DFT results

Cr2B3 [Cmcm] by r2SCAN => net magnetic moment μ 0.0 Bohr magnetons per atom
CsHf4Zr6As8Te4 [P2/m] by r2SCAN => net magnetic moment μ 0.0 Bohr magnetons per atom